First-principles data

w-AlN:In with In at 25% of cation sites (σ = 0, monodomain, single SQS configuration, Al36In12N48) was studied in LDA (remark: not checked against measurements), where its stress-form piezoelectric constant (e33) equals 1.42 C m⁻², its stress-form piezoelectric constant (e31) equals -0.64 C m⁻², its stress-form piezoelectric constant (e15) equals -0.41 C m⁻² and its piezoelectric stress constant e31,f of a clamped thin film equals -1.09 C m⁻².
Within ωB97M-V/SMD//B3LYP-D4 with 12 explicit outer waters, the dissociation of [Co(C6H5O7)(H2O)3]⁻ into [Co(C6H5O7)(OH)(H2O)2]²⁻ and H⁺ in water (ligand, in any protonation state: citrate) (remark: this method missed its lab check; the method's mean absolute error on like measurements is 1.6 log units) is found to have a pK_a at 25 °C of 12.6 and a standard reaction free energy ΔG° at 25 °C of 71.7 kJ/mol.
Within ωB97M-V//r2SCAN+rVV10, the reaction Al(acac)3* → Al vacancy + Al(acac)3(g) at a top Al atom (originally bonded to 3 F and 3 O) on fluorinated α-Al2O3(0001) with 10.2 F/nm² (on a reconstructed surface, cell area 1.37 nm²) (remark: not checked against measurements; a state may be metastable; crowded by its periodic images; the starting site has a lower form; the surface has many rebuilt forms, and lower ones may exist) is found to have a desorption energy (E_des) of the etch product of 5.79 eV.
Within HISS, one F atom replacing one O atom in amorphous In-Ga-Zn oxide (In:Ga:Zn atomic ratio 1:1:2) (fourfold O site in the pristine host with Zn at 1.97 Å and In at 2.12, 2.17 and 2.30 Å, E_F = E_C, ½F2 and ½O2 as references) (remark: a learned potential made the glass; not checked against measurements; one site in one model) is found to have a formation energy in charge state +1 of -0.14 eV.
Within HSE06 on r2SCAN+rVV10 geometries, a parallel bilayer of MoSe2 in AbA BcB stacking (at +4% biaxial strain, sites lettered from the bottom, anions in capitals) (remark: not checked against measurements) is found to have an E_VBM(Γ) − E_vac (top side) of -5.400 eV, a layer-projected weight of the valence band maximum (VBM) on layer 1 from the bottom of 46 %, a layer-projected weight of the valence band maximum (VBM) on layer 2 from the bottom of 54 %, a CBM energy at the K point referenced to the top-surface vacuum level of -4.514 eV, a layer-resolved CBM weight (layer 1, numbered bottom to top) of 100 % and a layer-resolved CBM weight (layer 2, numbered bottom to top) of 0.00 %.
Within r2SCAN+rVV10, w-AlN:Lu with Lu at 16.7% of cation sites ((0001) thin film, in-plane biaxial strain +2%, one Al40Lu8N48 quasirandom supercell, homogeneous ferroelectric switching along the path through the planar h-BN-like configuration) is found to have a transition-state cell volume normalized per cation site of 20.65 Å³, a transition-state c/a ratio of 1.362 and a computed energy gap (at the transition state) of 2.59 eV.
Within r2SCAN molecular dynamics, the recoil ejection of F from the surface of initially bare TiN(100), then modified (N replaced by 3 F: 5.6 per nm²) (momentum imparted along the outward normal to F lying 0.02 Å below the uppermost atom and held to the surface by 1 F-Ti bond, 0.71 nm² surface cell at 0 K) (remark: not checked against measurements; the fragment may still share charge with the slab where its flight was stopped) is found to have a recoil energy threshold of 8.16 eV and a ratio of threshold recoil energy to frozen-atom removal energy of 1.32.
the reaction Cu(hfac)* → Cu(CF3C(O)CC(CF3)O)* + H* on Cu(111) (hfac: hexafluoroacetylacetonate) was studied in rev-vdW-DF2, where its C-H bond length in the transition state (breaking bond) equals 1.90 angstrom, its magnitude of the imaginary vibrational wavenumber at the saddle point, slab kept rigid equals 955 cm⁻¹, its net adsorbate charge at the transition state from Bader analysis equals -0.67 e and its E_ZPE(TS) − E_ZPE(IS) equals -0.26 eV.
An O atom (neighbours Zn at 1.92 Å (which has 4 O), In at 2.03 Å (6 O), In at 2.13 Å (6 O); 3.4 Å from the defect) at an O vacancy (charge 0; the missing O was bonded to 2 In and 2 Zn; nearest metals In at 1.3 Å, In at 1.8 Å, Zn at 2.3 Å, Zn at 2.7 Å and Ga at 3.5 Å) in a-InGaZnO (In:Ga:Zn = 2:1:1) was studied in HSE06 ΔSCF on r2SCAN geometries (remark: not checked against measurements; a learned potential made the glass; includes a lasting rearrangement of the glass), where its O 1s chemical shift in binding energy, referenced to the average of all O sites in the defect-free film equals -0.75 eV.
Within a collision-limit estimate on PBE0-D3(BJ), the gas-phase reaction W(C2H4)(CO)5 → W(C2H4)(CO)4 + CO (remark: not checked against measurements) is found to have a maximum possible log10 k∞ at 200 °C, k∞ in s⁻¹ of 0.2, a maximum possible log10 k∞ at 300 °C, k∞ in s⁻¹ of 3.3 and a maximum possible log10 k∞ at 400 °C, k∞ in s⁻¹ of 5.5.
a single gas-phase pair of neutral I and Cs atoms (lowest electronic state found, head-on collision, vs. center-of-mass energy) was studied in scalar-relativistic PBE0 (remark: not checked against measurements), where its r_min at 1000 eV equals 0.753 angstrom and its r_min at 3000 eV equals 0.539 angstrom.
Cl_i in amorphous InGaZnO4 (at a site where it rests at charge -1 as a chloride ion, with Cl bonded to Ga at 2.59 Å, Zn at 2.60 Å, In at 2.65 Å, In at 2.86 Å, Fermi level at the conduction band minimum, against ½Cl2) was studied in DD-PBE0 (remark: a learned potential made the glass; not checked against measurements; one site in one model), where its formation energy in charge state -1 equals 0.01 eV.